Compound	System	Theory	Remark	Result
H-terminated Si(111) (one H per surface Si atom)	ordered monolayer of the alkene C14H12 (Si-H* + R-CH=CH2 → Si-CH2CH2R*, R = biphenyl-4-yl), areal density 3.13 nm⁻², 2-molecule supercell	rev-vdW-DF2	not checked against measurements	ΔE_rxn per molecule (vs uncoated surface + gas, negative if favourable) -1.89 eV; reaction energy per unit area relative to the uncoated surface and gas-phase molecules (negative = favorable) -5.9 eV/nm²
KTaO3 with the perovskite structure	(001) film at +3% biaxial strain, space group Amm2, pseudocubic axes a ≤ b, single domain at 0 K and fixed strain	DFT-LDA	the same calculation in r2SCAN+rVV10 missed its lab check; the cell is polar, so this may be a frozen ferroelectric's response; the soft mode is very sensitive to the pseudopotentials	directionally averaged static relative permittivity εr 30.6; static dielectric constant perpendicular to the film 33.2; total (electronic + ionic) dielectric constant along a 29.3; static dielectric tensor component εbb 29.4; total (ionic + electronic) dielectric constant in the c direction 33.2